formula  symmetry  case  functional  remark  volume change per Ga atom relative to the pure host [Å³]
indium monophosphide  F-43m, cubic  periodically ordered alloy containing 1 Ga_In per 8 In lattice sites, neutral In7GaP8 supercell, space group F-43m  r2SCAN  good to about 1 Å³  -11.6